DFT results

The reaction N-HfCl2(NH2)* + NH3 → N-HfCl(NH2)2* + HCl (co-reactant's ligand exchange; following N-H* + HfCl4 → N-HfCl3* + HCl and then N-HfCl3* + NH3 → N-HfCl2(NH2)* + HCl; the grafted Hf is bonded to one N and three NH2 of the surface) on β-Si3N4(0001) with 6.0 NH2 and 6.0 NH per nm² (1.50 nm² cell) was studied in r2SCAN+rVV10, where its zero-point correction to the activation barrier (from an intermediate) equals -0.13 eV, its ZPE(TS) − ZPE(separated reactants) equals -0.01 eV, its ΔE_ZPE of adsorption, prior to reaction equals 0.07 eV and its zero-point energy correction to the reaction energy from the separated reactants to the separated products equals -0.09 eV.